SnGeSe2 in Pmc21; the Wannier-Mott model (on r²SCAN's masses and permittivity) (remark: by the Wannier-Mott model); calculated exciton binding energy Eb accounted for in the optical band gap: 0.01 eV
TlGe3SbTe5 in R3m; the Wannier-Mott model (on r²SCAN's masses and permittivity) (remark: by the Wannier-Mott model); calculated exciton binding energy Eb accounted for in the optical band gap: 0.00 eV